First-principles data

At the AM05 level, Ba2FeNbO6 (space group P4/mmm) (+0.8% (110) biaxial strain) shows a density of states within about 0.2 eV of the Fermi energy of 0.254 states/eV per atom, an electron spin polarization in an energy window around EF of -45.72 % and a max. atomic spin moment ms of 3.371 μB.
According to r2SCAN, Al4Br7 (space group R-3m) has a mass density of 3.132 g/cc, a mean nearest-neighbour distance of 2.541 angstrom, a cell length a of 7.346 angstrom, a c lattice constant of 45.41 angstrom and a mean first-shell distance ⟨R⟩ for the Al site of 2.830 angstrom.
At the LDA level, Y3ScGa2N6 (space group Pmmm) shows a density of states within about 0.4 eV of the Fermi energy of 0.108 states/eV per atom.
At the PBEsol level, Pd2NiSi6 (space group I4/mmm) shows an enthalpy of formation of -0.34 eV/atom.
At the r²SCAN+rVV10 level, GaB5N3P3 (space group Amm2) shows an electron effective mass of 0.23 m_e.
According to PET-MAD-S 1.6 (machine-learned potential), CrReO6 (space group P4/mmm) (under 2.5 GPa pressure) has an average volume per atom of 12.3 Å³/atom.
At the PET-OMat-S (machine-learned potential) level, Ru3RhCo2Al6 (space group Cmmm) (+1.6% (001) biaxial strain) shows an elastic strain energy of 6.756 meV atom⁻¹ and a mean in-plane stress σ∥ (positive = tensile) of 5.125 GPa.
At the PBE level, MgCo3O4 (space group Cm) shows a max. atomic spin moment ms of 2.534 μB.
At the PBE+D2 level, Al4Sb3As (space group P3m1) (remark: doubtful: it includes the strain energy of another functional's geometry) shows an enthalpy of formation of -0.16 eV/atom.
At the PBEsol level, Cs2Pb2Cl3Br3 (space group Pmmm) shows a directionally averaged hole effective mass (harmonic mean) of 0.150 m_e.
According to PBEsol, Sr3HfMn2O9 (space group P4/mmm) (remark: not the ground state) has a net magnetization of 0.40 μB/atom.
At the GFN1-xTB (tight binding) level, Ti3SiSe8 (space group C2/m) (-1.6% (100) biaxial strain) shows a computed Eg of 0.00 eV.
According to r²SCAN+rVV10, CrN (space group I4/mmm) (uniaxial strain ∥ [001]: +1%) has a net magnetization of 0.00 μB/atom.
According to LDA, BeTiCTe (space group R3m) (remark: doubtful: it includes the strain energy of another functional's geometry) has an enthalpy of formation of 0.29 eV/atom.
According to PET-OMat-S (machine-learned potential), CdZn3Te4 (space group Cm) (-0.75% biaxial strain in the (001) plane) has an average volume per atom of 30.9 Å³/atom.
According to PW91, Ag2FCl (space group P4/mmm) has a computed Eg of 0.17 eV.
According to r²SCAN+rVV10, RbLaTiO4 (space group I4mm) (remark: doubtful: it includes the strain energy of another functional's geometry) has an enthalpy of formation of -3.21 eV/atom.
At the SevenNet-0 (machine-learned potential) level, LiCo6P4 (space group P-6m2) shows an enthalpy of formation of -0.66 eV/atom.
According to PBEsol, Cd3ZnTe4 (space group P-43m) has a ν (Hill average) of 0.339, a longitudinal sound velocity vl (polycrystalline) of 3.356 km/s, a shear sound speed (polycrystalline) of 1.655 km/s and a θD from the mean sound velocity of 173.1 K.
According to SevenNet-l3i5 (machine-learned potential), Hf5CuSn3 (space group P63/mcm) has an average volume per atom of 20.7 Å³/atom.
At the PBE+D3(BJ) level, CdCl2 (space group P-4m2) shows a mass density of 3.572 g/cc, a mean nearest-neighbour distance of 2.496 angstrom, a cell length a of 4.048 angstrom and a shortest interatomic distance involving Cd of 2.496 angstrom. Measurements on CdCl2 (hexagonal, R-3m) find a density of 4.047 g/cm³ (298 K).
According to HSE06@PBE, InGaAlAs3 (space group Cm) (Cm order with 57% unlike pairs) has a computed Eg of 1.49 eV.
At the PBEsol level, ZrNbMo2 (space group P2/m) shows a lowest zone-center optical phonon frequency (negative if imaginary) of 137.2 1/cm.
According to PBEsol, HfZr2Ti2N5 (space group R3m) (+1.6% (0001) biaxial strain) has a computed Eg of 0.00 eV.